First-principles data

r2SCAN gives the fcc Ir(111) / Mo-terminated A15 Mo3Si(001) junction (listed from the bottom up, matched at 15:4 surface cells, strained by up to 1.1%, each crystal's close-packed rows turned from the last one's by 14°) (remark: an idealized interface; the two crystals' first layers interlock) an interlayer spacing between the lower Ir and the upper Mo3Si of 0.14 angstrom.